| Compound | Space group | Case | Theory | Computed E_g [eV] |
|---|---|---|---|---|
| KLiTe | P4/nmm | +2% uniaxial strain along [001], other dimensions held | hybrid DFT (HSE06) | 3.15 |